| Compound | Case | Theory | Remark | Energy relative to the average O site, charge +2 [eV] |
|---|---|---|---|---|
| oxygen vacancy in low-density amorphous InGaZnO4 (5.24 g/cm³) | mean over O sites bonded to 2 In + 1 Ga + 1 Zn | DFT-r2SCAN | a learned potential made the glass; not checked against measurements | -0.07 |